DFT results

At the r²SCAN level, the P-4m2 phase of InAlP2 with silicon substituted for 6.25% of its indium atoms (6.8×10²⁰ dopants per cm³) (ordered alloy phase, periodic dopants in the neutral charge state, undoped r2SCAN lattice vectors, spin-orbit effects omitted) (remark: the same calculation in HSE06 missed its lab check) shows a c-axis optical effective mass of the undoped host at the same electron density in the rigid-band approximation of 0.335 m_0 and an optical effective mass perpendicular to the c axis (undoped host, rigid bands, same electron concentration) of 0.499 m_0.

At the r²SCAN level, Hf_Zn-doped Zn2SnO4 (P4122) at 6.25% site fraction, 1.5×10²¹ Hf/cm³ (ordered neutral dopants, site CN = 6 (O neighbors), undoped-host lattice (r2SCAN), site sym. 2, w/o SOC) (remark: the same calculation in HSE06 missed its lab check; another form is close in energy, and other methods may prefer it) shows a c-axis optical effective mass of the undoped host at the same electron density in the rigid-band approximation of 0.580 m_0 and an optical effective mass perpendicular to the c axis (undoped host, rigid bands, same electron concentration) of 0.596 m_0.

According to r²SCAN, InGaZnO4 (R3m) with H on 1% of the O sites (4.9×10²⁰ cm⁻³) (crystal with Ga and Zn in separate layers, periodic array of neutral dopants, site beside 1 Ga and 3 Zn, at the undoped r2SCAN lattice, no spin-orbit coupling) (remark: the same calculation in HSE06 missed its lab check) has a c-axis optical effective mass of the undoped host at the same electron density in the rigid-band approximation of 0.355 m_0 and an optical effective mass perpendicular to the c axis (undoped host, rigid bands, same electron concentration) of 0.354 m_0.

At the r²SCAN level, the P-4m2 phase of Si3Ge with thallium substituted for 3.12% of its germanium atoms (3.8×10²⁰ dopants per cm³) (ordered alloy phase, periodic dopants in the neutral charge state, undoped r2SCAN lattice vectors, spin-orbit effects omitted) (remark: the same calculation in HSE06 missed its lab check) shows a rigid-band optical effective mass of the undoped host along the c axis at the same hole density of 0.322 m_0 and an optical mass m*_opt normal to c (undoped host, rigid bands, same hole concentration) of 0.325 m_0.

At the HSE06 on r²SCAN geometries level, CdS:Ga (wurtzite, P6₃mc) with Ga replacing 2.78% of the Cd atoms (5.5×10²⁰ cm⁻³) (ordered neutral dopants, r2SCAN+rVV10 lattice parameters of the pristine host, spin-orbit coupling neglected) (remark: this method missed its lab check) shows a c-axis optical effective mass of the undoped host at the same electron density in the rigid-band approximation of 0.338 m_0 and an optical effective mass perpendicular to the c axis (undoped host, rigid bands, same electron concentration) of 0.370 m_0.

According to r²SCAN, GaAlAs2 (P-4m2) with Te on 6.25% of the As sites (1.4×10²¹ cm⁻³) (ordered alloy, periodic array of neutral dopants, at the undoped r2SCAN lattice, no spin-orbit coupling) (remark: the same calculation in HSE06 missed its lab check) has a c-axis optical effective mass of the undoped host at the same electron density in the rigid-band approximation of 0.409 m_0 and an optical effective mass perpendicular to the c axis (undoped host, rigid bands, same electron concentration) of 0.348 m_0.

At the TASK on r²SCAN geometries level, anatase TiO2 (I41/amd) with Ta on 6.25% of the Ti sites (1.8×10²¹ cm⁻³) (periodic array of neutral dopants, at the undoped r2SCAN lattice, no spin-orbit coupling) (remark: the same calculation in HSE06 missed its lab check) shows a c-axis optical effective mass of the undoped host at the same electron density in the rigid-band approximation of 13.3 m_0 and an optical effective mass perpendicular to the c axis (undoped host, rigid bands, same electron concentration) of 0.774 m_0.

According to r²SCAN, Si_Zn-doped Zn2SnO4 (P4122) at 6.25% site fraction, 1.5×10²¹ Si/cm³ (ordered neutral dopants, site CN = 4 (O neighbors), undoped-host lattice (r2SCAN), site sym. 2, w/o SOC) (remark: the same calculation in HSE06 missed its lab check; another form is close in energy, and other methods may prefer it) has a c-axis optical effective mass of the undoped host at the same electron density in the rigid-band approximation of 0.580 m_0 and an optical effective mass perpendicular to the c axis (undoped host, rigid bands, same electron concentration) of 0.596 m_0.